Simulation summary

With HSE06 at r²SCAN's lattice, we obtain for Ta on Hf's site next to interstitial H in HfO2 in Pca21 (charge -2, C1 symmetry) a H-Ta bond distance at the defect site of 1.781 angstrom.